Calculated properties

We ran rev-vdW-DF2 on the reaction Rh(MeCp)(chd)* → Rh(MeCp)* + chd* on Rh(211) precovered with 11.2 H per nm² (1.78 nm² cell, chd: 1,3-cyclohexadiene) (remark: DFT didn't follow the whole path; an earlier saddle may be higher) and found that its breaking Rh-C bond distance at the TS is 3.22 angstrom, its rigid-slab imaginary frequency at the first-order saddle point, given as a positive number is 126 cm⁻¹, its net Bader charge on the adsorbate in the activated complex is -0.14 e and its ΔE_ZPE‡ for the forward reaction is -0.07 eV.